Crystal & Symmetry & Method & Volume [A^3/atom] \\
\hline
Li₃Ag₃Cl₅Br & P3m1, No. 156 & DFT (LDA) & 18.0 \\